Computed values

C18H10F2N2Se4 (P-1) by r2SCAN+D3(BJ) -> density 2.479 g cm⁻³, average distance from each atom to its closest neighbor 1.261 angstrom, lattice parameter a 4.355 angstrom, cell length b 7.536 angstrom, c-axis lattice parameter 12.91 angstrom, d_avg (Se site to first-shell neighbours) 1.900 angstrom
V6IrCo (I4/mmm) by MACE-MPA-0 (machine-learned potential) -> bulk modulus K 235 GPa
Sc4CoCu3 (P4/mmm), -3.6% (001) biaxial strain by LDA -> D(E) averaged from about 0.2 eV below to about 0.2 eV above E_F 0.771 states/eV per atom, spin polarisation of the electronic states near the Fermi level 1.36 %, half-trace of the in-plane stress tensor (compression negative) -4.907 GPa
L12-ordered Au3Cu, +2% (111) biaxial strain by GGA-PBEsol (remark: doubtful) -> D(E) averaged from about 0.2 eV below to about 0.2 eV above E_F 0.302 states/eV per atom, mean carrier speed at the Fermi energy 8.796 10⁵ m/s, energy difference ΔE with respect to the unstrained lattice 5.602 meV atom⁻¹
AuCl3 (P2_1/c) by B3LYP -> calculated min. direct gap 2.881 eV
Ga3Al2P4As (R3m), (0001) biaxial strain, ε_∥ = +1.5%, ε_⊥ = 0 by HSE -> average distance from each atom to its closest neighbor 2.388 angstrom, smallest first-neighbour distance of gallium 2.379 angstrom, largest Ga–ligand distance in the first coordination shell 2.466 angstrom
L10 PtMn by GGA-PBEsol -> maximum local spin moment 3.499 Bohr magnetons [measured: ordered moment 4.3 μB (tetragonal, for Mn, 290 K)]
Ti3Nb3Ir2 (Pmm2) by PBEsol+DMFT -> calculated VBM–CBM gap 0.00 eV
PbTiAs2O8 (C2/m), +4.5% (010) biaxial strain by MGGAC -> calculated VBM–CBM gap 3.24 eV
PbS (R3m) by GGA-PBEsol -> hole effective mass m_h* harmonically averaged over directions 0.604 m_e [measured: PbS (Fm-3m): hole mass 0.1 m_e]
C6FI2N3O6 (C2), at 2 GPa by rev-vdW-DF2 -> calculated min. direct gap 1.832 eV
HgScAlSe2Te2 (C2) by evGW0@r2SCAN -> calculated min. direct gap 2.360 eV
RbCd4P2Sb (R-3m) by HSE -> calculated min. direct gap 0.307 eV
Mn2CrSi (I4/mmm) by SevenNet-l3i5 (machine-learned potential) (remark: doubtful: it relaxed to a cell whose proportions differ from the given one's by over 8%) -> bulk modulus K 257 GPa
Sb2O2Se (Immm) by HSE (remark: doubtful) -> calculated VBM–CBM gap 0.24 eV
Ba4SnBr10 (I4/m) by AM05 -> hole effective mass m_h* harmonically averaged over directions 1.732 m_e
C16F8I2 (P2_1/c), external pressure of 4 GPa by rVV10 -> average electron effective mass 2.39 m_e
Zn4Sn2S3Se3 (Cm) by BLYP -> average electron effective mass 1.20 m_e
TiCuGa2 (Cmcm) by PET-MAD-S 1.6 (machine-learned potential) -> average volume per atom 14.7 Å3/atom
SrCaS2O8 (R-3), +0.8% strain applied along the [0001] axis by r²SCAN -> average volume per atom 12.9 Å3/atom
BiCuO2 (R-3m) by HSE -> average volume per atom 17.2 Å3/atom
Zn2LiGaSe4 (Amm2) by MACE-MPA-0 (machine-learned potential) (remark: without LO-TO splitting) -> highest-frequency Γ mode without LO–TO splitting 455 cm^-1
PbMgSnS3 (P3m1) by GGA-PBEsol -> average volume per atom 22.4 Å3/atom
Mg2AgBr5 (Cmcm) by r2SCAN+D3(BJ) -> average volume per atom 26.8 Å3/atom
Mo2Sb3 (R-3c) by GGA-PBEsol -> D(E) averaged from about 0.2 eV below to about 0.2 eV above E_F 0.973 states/eV per atom
Zn2SbTi3O8 (R-3m), +1% (10-10) biaxial strain by r²SCAN -> average volume per atom 11.6 Å3/atom
BiSe2 (P-1), external pressure of 2 GPa by r2SCAN+D3(BJ) -> calculated VBM–CBM gap 0.69 eV
MgPbSe2 (P4/mmm) by WC -> elastic stiffness coefficient c44 22.08 GPa, ν (Hill average) 0.258, longitudinal sound speed in the polycrystalline material 4.042 km s⁻¹, polycrystalline transverse sound velocity 2.307 km s⁻¹, θ_D from the mean sound velocity 259.0 K
Ir4CoAl5 (P4/mmm) by mBEEF -> calculated VBM–CBM gap 0.00 eV
Ti2MoSe2Te4 (P3m1) by r2SCAN+rVV10 -> average volume per atom 25.8 Å3/atom
CuSiAsS (R3m) by r²SCAN -> onset of the high-absorption region (α ≥ 10/μm) 1.965 eV, reflectance at 589 nm 31.77 %, real refractive index (589 nm) 3.506, 589 nm extinction coefficient 0.498, real refractive index (193 nm) 2.022, 193 nm extinction coefficient 2.212
V5CuFe4 (P4/mmm) by GGA-PBEsol -> D(E) averaged from about 0.2 eV below to about 0.2 eV above E_F 1.133 states/eV per atom, spin polarisation of the electronic states near the Fermi level 4.21 %, maximum local spin moment 0.541 Bohr magnetons